Simulation summary

r²SCAN+U+rVV10 gives Ni2SnO5 (P-3m1, #164) (remark: the magnetic order is undecided) a magnetization M of 0.25 μB/atom.
r²SCAN gives ScIrSbTe5 (P21/m, #11) a magnetization M of 0.00 μB/atom.
r²SCAN gives NiInC (P42/mmc, #131) a magnetization M of 0.00 μB/atom.
r²SCAN+rVV10 predicts that PtIrBr7 (Fddd, #70) has a magnetization M of 0.00 μB/atom.
r²SCAN predicts that ScNbCu2Al2 (I-42d) has a magnetization M of 0.00 μB/atom.
r²SCAN+U gives CaBiFeO4 (P212121) a magnetization M of 0.00 μB/atom.
r²SCAN+U predicts that Mg3Ni2Fe3GaO11 (R3m) has a magnetization M of 0.00 μB/atom.
r²SCAN+rVV10 predicts that OsSe6 (P1, #1) has a magnetization M of 0.00 μB/atom.